HISS gives an O vacancy near the interface of orthorhombic Hf0.5Zr0.5O2(100) on amorphous SiO2 (d_int = 0.6 Å (in a-SiO2, from interface #1)) (remark: one site in one model; shallow levels aren't counted; includes a wider rearrangement of the stack) a lowest-energy charge state with the Fermi level at the valence-band maximum of orthorhombic Hf0.5Zr0.5O2 of 2 e.